With harmonic transition-state theory on RPBE//rev-vdW-DF2, we obtain for the reaction Si3H8* → SiH3SiHSiH3* + H* on Ru/Si-terminated CsCl-type RuSi(110) precovered with 1.2 dmbd per nm² (1.7 nm² cell, dmbd: 2,3-dimethylbutadiene) (remark: an adsorbate has partly split; it may split as it lands; the surface itself rearranges) a log10 of the forward rate coefficient in s⁻¹ at 200 °C of 4.0, a log10 of the forward rate coefficient in s⁻¹ at 300 °C of 5.5 and a log10 of the forward rate coefficient in s⁻¹ at 400 °C of 6.5.
Calculations on the etch step (*O)Si(OH)3 + H2O(g) → *OH + Si(OH)4(g) (H2O breaking the last Si-O back bond, with a neighbouring group of the surface as the proton's relay; once the site has reacted with 2 H2O) on amorphous SiO2 with 4.1 OH per nm² (at the Si that starts bonded to O at 1.62, O at 1.63, O at 1.63 and O at 1.63 Å, whose 1.63 Å bond breaks, 1.45 nm² cell) with transition-state theory on RPBE//r2SCAN+rVV10 (remark: r2SCAN+rVV10 missed its lab check on barriers; one patch of a glass that a learned potential made; one site of one small amorphous model; the surface is metastable, as it has a lower form) yield a log10 of the reaction rate per free site in s⁻¹ from the gas phase at 1 Torr and 25 °C of -23.0, a log10 of the reaction rate per free site in s⁻¹ from the gas phase at 1 Torr and 250 °C of -12.9, a log10 of the reaction rate per free site in s⁻¹ from the gas phase at 1 Torr and 600 °C of -7.6, a log10 of the rate constant in s⁻¹ for reaction from the adsorbed state at 25 °C of -17.2, a log10 of the rate constant in s⁻¹ for reaction from the adsorbed state at 250 °C of -5.2 and a log10 of the rate constant in s⁻¹ for reaction from the adsorbed state at 600 °C of 1.1.
With HSE, we obtain for the complex formed by hydrogen in an interstitial position and a missing carbon atom (H(i)–v(C)) in 4H-SiC (4H polytype, charge 0, spin 1/2, on the quasi-cubic site of C, about Cs symmetry, nucleus: Si with 4 C at 1.88 to 1.90 Å, 3.14 Å from the atom with the most spin) (remark: the isotropic part lacks core polarization) an isotropic ²⁹Si hyperfine parameter A_iso of -14.5 MHz and an anisotropic part b of the silicon-29 hyperfine interaction (where A∥ = a + 2b) of -1.07 MHz.
Calculations on the reaction O(surface) + 2 HF(g) → 2 F(surface) + H2O(g) on (111)-oriented bixbyite In2O3 with 1.7 oxygen atoms per nm² of its clean surface exchanged for fluorine at 2 F per O (surface unit cell of 1.78 nm²) with RPBE//r2SCAN+rVV10 (remark: not checked against measurements) yield a mean ΔE_rxn from zero up to this coverage of -1.70 eV and a mean differential reaction energy over the coverage step from 0.6 per nm² to this coverage of -1.67 eV.
With DD-r2SCAN + one-dimensional multiphonon theory with HSE06 coupling, we obtain for Li on Ga's site in beta-Ga2O3 (C2/m) (on the Ga site with 4 O neighbours at a mean 1.84 Å, net spin 3 μB at charge +1 and 2 μB at charge 0, in a metastable form at charge 0) (remark: the spin is unsure; the host also self-traps holes; from an extrapolated curve; such values missed their lab check badly, and real capture can be far faster) a direct NMP hole capture cross section, 300 K, charge state 0 of 1.4e-16 cm².
Calculations on a vacuum-separated HfO2 (-111) slab containing 6 cation layers and constructed from the monoclinic structure (space group P21/c) (bare, doped with 1 Al for Hf and 1 interstitial H per 44 Å² cell, dopants in the outermost cation layer) with r2SCAN on r2SCAN+rVV10 geometries (remark: not checked against measurements) yield an E_sol (from α-Al2O3 and H2O, releasing m-HfO2) of -0.186 eV per Al and a doping-induced change in the vacuum level difference (dopant-side surface minus opposite surface) of -0.29 eV.
With r²SCAN, we obtain for an O atom (bonded to 1 Ga and 2 Zn; 3.96 Å from the defect) at an O vacancy holding one H (charge -1; as H on metal; the missing O was bonded to 1 In, 1 Ga and 2 Zn; nearest metals Ga at 2.0 Å, In at 2.1 Å, Zn at 2.3 Å, Zn at 2.4 Å and In at 3.6 Å) in amorphous InGaZnO4 (remark: such values missed their lab check; a learned potential made the glass; it may ionize in a larger cell; metals trap two of the electrons, and in HSE06 such forms are almost never as stable as charge +1) a ¹⁷O quadrupole coupling constant (C_Q) of 5.45 MHz and an electric-field-gradient (EFG) asymmetry η of 0.85.
With HSE, we obtain for manganese on the hafnium site (Mn(Hf)) in monoclinic HfO2 (P21/c, #14) (charge +1, spin 2, about C1 symmetry, nucleus: O with 1 Mn at 2.07 Å and 3 Hf at 2.20 to 2.54 Å, 2.07 Å from the atom with the most spin) (remark: the ground state is unsure) a smallest-magnitude principal value of the ¹⁷O hyperfine tensor of -1.91 MHz, an intermediate-magnitude principal value of the ¹⁷O hyperfine tensor of 2.33 MHz, a principal component of A(¹⁷O) with the largest absolute value of -11.7 MHz and a core-polarization contribution to the ¹⁷O isotropic hyperfine coupling constant of 2.45 MHz.
With r2SCAN-D4//ωB97X-D3(BJ), we obtain for the unimolecular decomposition of C2H3Cl(g) to CH2CCl(g) and H(g) (parent molecule: chloroethylene) (remark: not checked against measurements) an energy required to break the bond at T = 0 K of 4.36 eV.
Calculations on HfCuGe2 (P4/nmm) (r2SCAN structure) with HSE yield a mean Fermi velocity vF of 7.91 ×10⁵ m/s.
With r²SCAN, we obtain for polar orthorhombic (Pca21) ZrO2 with S on 3.12% of the anion sites (Zr32O62S2 cell at its equilibrium lattice parameters) a mean strain-clamped static permittivity, electronic plus ionic of 27.0, a low-frequency dielectric constant along [100], the long axis, at constant strain of 23.5, a strain-clamped static dielectric constant εbb of 28.5 and a static dielectric constant parallel to the polarization axis c at constant strain of 28.8.
Calculations on an O atom (bonded to 2 Ga and 1 Zn; 2.59 Å from the defect) at interstitial H (charge -1; as H on metal; nearest metals Zn at 1.7 Å, Zn at 1.8 Å, Ga at 2.5 Å, Zn at 3.1 Å and Ga at 3.3 Å) in gallium zinc oxide (amorphous, 1 Ga per 1 Zn) with LAK on r2SCAN geometries (remark: such values missed their lab check; a learned potential made the glass; usually not the lowest form at this charge) yield a ¹⁷O quadrupole coupling constant (C_Q) of 5.38 MHz.
With HSE06 ΔSCF on r2SCAN geometries, we obtain for an In atom (with a share of the trapped electrons; neighbours O at 2.04, 2.17, 2.28 and 2.33 Å; nearest metal In at 2.77 Å; 4.16 Å from the defect) at interstitial H (charge -1; as a hydroxyl; nearest metals Ga at 2.5 Å, Zn at 2.7 Å, In at 2.8 Å, Ga at 3.4 Å and Zn at 3.6 Å) in a-In–Ga–Zn–O with cation ratio In:Ga:Zn = 1:1:4 (remark: not checked against measurements; a learned potential made the glass; metals trap two of the electrons, and in HSE06 such forms are almost never as stable as charge +1; includes a lasting rearrangement of the glass; without the cell's charged background, about 0.2 eV higher per unit of positive charge) an In 3d core-level binding energy shift relative to the In average in the defect-free film of -0.73 eV.
Calculations on interstitial Al in BN (F-43m) (charge +3, no free-carrier scattering, 1e20 defects/cm³) with HSE06 (partly with r2SCAN force constants) + T-matrix and Boltzmann transport (remark: the same calculation in r2SCAN missed its lab check on dopants that give free carriers; the defect's scattering is probably a little low) yield a mean phonon scattering rate at 3 THz due solely to defect-induced IFC changes of 0.40 ns⁻¹, a mean phonon scattering rate at 4 THz due solely to defect-induced IFC changes of 1.3 ns⁻¹, a mean phonon scattering rate at 6 THz due solely to defect-induced IFC changes of 6.5 ns⁻¹, a mean phonon scattering rate at 8 THz due solely to defect-induced IFC changes of 22 ns⁻¹, a mean phonon scattering rate at 12 THz due solely to defect-induced IFC changes of 180 ns⁻¹ and a mean phonon scattering rate at 16 THz due solely to defect-induced IFC changes of 290 ns⁻¹.
Calculations on tetragonal (P42/nmc) ZrO2 with Sc on 18.8% of the cation sites and compensating vacancies on 4.69% of the O sites (stress-free, one quasi-random Zr26Sc6O61 cell) with r2SCAN+rVV10 (remark: this method missed its lab check; a more distorted form of the stress-free polar phase is lower) yield an energy relative to the polar orthorhombic Pca2_1 phase of -58.3 meV per formula unit.
Calculations on BH on Mo(110) (1.12 nm² surface supercell) with rev-vdW-DF2 (remark: lies above a mixture of thinner and denser layers in rev-vdW-DF2) yield an electron work function at a surface coverage of 2.7 nm⁻² of 4.82 eV, an average Bader charge per adsorbate at a coverage of 2.7 nm⁻² of -0.43 e, an electron work function at a surface coverage of 15.2 nm⁻² of 5.14 eV and an average Bader charge per adsorbate at a coverage of 15.2 nm⁻² of -0.33 e.